Cs₂SeF₂Cl₄ in I4/mmm, No. 139, neutral Va_{Se}, supercell of 36 atoms / r2SCAN+D4 / total spin magnetic moment of the cell: 4 μ_B / maximum local spin moment: 0.643 μ_B
Sc₂IrCo in Fm-3m, No. 225 / BEEF-vdW / net magnetic moment μ: 0.09 Bohr magnetons per atom